Computed values

With MACE-MPA-0+D3(BJ) (machine-learned potential), we obtain for Cd$_{2}$SSe (Cm, monoclinic) (-1% (100) biaxial strain) a total energy per atom referenced to zero strain of 0.877 meV/atom and a half-trace of the in-plane stress tensor (compression negative) of -0.516 GPa.

Calculations on Ga$_{2}$AlP$_{2}$N (P3m1, trigonal) (-1.5% (11-20) biaxial strain) with PBE+D3(BJ) yield a total energy per atom referenced to zero strain of 5.053 meV/atom and a half-trace of the in-plane stress tensor (compression negative) of -3.146 GPa.

With DFT-r2SCAN, we obtain for rock-salt HfN (Fm-3m) (+1.5% biaxial strain in the (001) plane) (remark: doubtful) a total energy per atom referenced to zero strain of 10.40 meV/atom.

Calculations on Ge$_{3}$SiO$_{8}$ (P2/m, monoclinic) (+2.4% equibiaxial strain in (010), other strain components zero) with PET-OMAD-S (machine-learned potential) yield a total energy per atom referenced to zero strain of 14.34 meV/atom and a half-trace of the in-plane stress tensor (compression negative) of 9.800 GPa.

Calculations on tetragonal barium titanium oxide (P4mm, tetragonal) (+0.5% (100) biaxial strain) with DFT-r2SCAN yield a total energy per atom referenced to zero strain of 0.458 meV/atom and a half-trace of the in-plane stress tensor (compression negative) of 1.092 GPa.

With PET-OMat-S (machine-learned potential), we obtain for copper divanadate (Cu$_{2}$V$_{2}$O$_{7}$) (C2/m, monoclinic) (sheared by +3.38% between the [100] and [010] axes) a total energy per atom referenced to zero strain of 0.440 meV/atom and a stress in shear of 0.288 GPa.

Calculations on cubic dilithium sulfide (+2% equibiaxial strain in (001), other strain components zero) with DFT-PBEsol yield a total energy per atom referenced to zero strain of 3.860 meV/atom and a half-trace of the in-plane stress tensor (compression negative) of 1.970 GPa.

With EAM (force field), we obtain for Fe$_{3}$Pt$_{4}$Ni$_{5}$ (Pmmm, orthorhombic) (+2.4% strain along [001], no Poisson relaxation) a total energy per atom referenced to zero strain of 4.872 meV/atom and an axial stress under uniaxial loading (tensile positive) of 5.356 GPa.